Computed values

LiSe2Br6 (C2/m) by r²SCAN+rVV10 => mean atomic volume 29.0 Å^3/atom
Ga1.875As0.125O3 (C2/m), random alloy by DFT-r2SCAN => mean atomic volume 10.7 Å^3/atom